DFT results

Q: What does r2SCAN give for ScVGe (space group P4/nmm)?
A: The ρ_calc is 5.48 g cm⁻³, the energy above the convex hull of competing phases is -7 meV atom⁻¹, the energy of cohesion is 4.87 eV/atom and the N(EF) is 0.47 per eV per atom.

Task: estimate the r2SCAN result for interstitial H in AcSn3 (space group P63/mmc).
Answer: Eb of one added H atom -0.53 eV, relaxation volume of one H interstitial 3.8 Å3 and net spin moment change of the simulation cell after inserting one hydrogen atom 0.00 μ_B

Task: estimate the r2SCAN+U result for CuTcO4 (space group P3_121).
Answer: ρ_calc 3.77 g cm⁻³ and energy above the convex hull of competing phases 20 meV atom⁻¹

Task: estimate the r2SCAN result for Cd3SeS2 (space group Immm).
Answer: G 37 GPa and E-modulus 95 GPa